Calculated properties

crystal, symmetry, case, functional, remark, result
Sr2Ru2NiIrAs4, "C222, No. 21", "(010) biaxial strain, ε = -1.2%", HISS, -, average volume per atom 19.1 Å³ per atom
HfTi2Zn3, "P4/mmm, No. 123", -, vdW-DF3-opt2, without LO-TO splitting, ω_max(Γ) 245 cm-1
Rb2ZnSiTe4, I-42m, -, MS2, -, calculated electronic band gap 1.55 eV
RbScO2, "P63/mmc, No. 194", uniaxial [1-100] strain of +1%, HSE06, -, calculated electronic band gap 5.07 eV
RbNa2BiBr6, "R3, No. 146", -, PBEsol, without LO-TO splitting, ω_max(Γ) 165 cm-1
Nb2PtAl3, "Cmmm, No. 65", -, PET-OMat-S (machine-learned potential), -, wavenumber of the lowest-lying optical phonon at the Brillouin zone centre (negative if imaginary) 81.44 cm-1
Zn4Cu2Ga, "I4/mmm, No. 139", -, r2SCAN, -, crystal density 7.513 g/cm³; nearest-neighbor distance averaged over all atoms 2.545 Å; cell length a 5.986 Å; lattice parameter c 5.654 Å; average nearest-neighbor distance at the 10-coordinate Zn site 2.691 Å
Cu2In2S3Te, "C2, No. 5", -, PBEsol, without LO-TO splitting, ω_max(Γ) 301 cm-1
Li2TlAsI6, "R-3, No. 148", uniaxial [0001] strain of -1%, MACE-MPA-0 (machine-learned potential), -, strain energy 0.148 meV per atom; stress along the uniaxial loading direction (positive for tension) -0.119 GPa
Ag3GaP2O8, C2/m, -, r2SCAN, -, average distance from the Ag site to its first coordination shell 2.552 Å
chalcopyrite CdGeP2, I-42d, -1% uniaxial strain along [001], PBEsol, -, strain energy 0.399 meV per atom; stress along the uniaxial loading direction (positive for tension) -0.571 GPa
GaBP2, "P3m1, No. 156", uniaxial [1-100] strain of +1%, PET-OMAD-S (machine-learned potential), -, "κl,avg (300 K) 47.99 W/mK; κ_lat ⊥ c at 300 K 51.62 W/mK; c-axis κ_lat at 300 K 40.75 W/mK; average κL at 300 K (isotopically pure) 50.79 W/mK"